DFT results

## α-cristobalite SiO2(101) with single silanols (one OH per surface Si) at 4.9 per nm², reaction O-MoOCl3* + NH3 → O-MoOCl2(NH2)* + HCl (co-reactant's ligand exchange; following O-H* + MoOCl4 → O-MoOCl3* + HCl; the grafted Mo is bonded to one O of the surface), in-plane supercell area 1.63 nm²
r2SCAN+rVV10 results
remark: not checked against measurements
adsorption energy before reaction (negative if bound): -1.12 eV
ΔE_rxn from the separated reactants to the separated products: 0.68 eV
energy of reaction from isolated reactants to isolated products, at the best site identified: 0.27 eV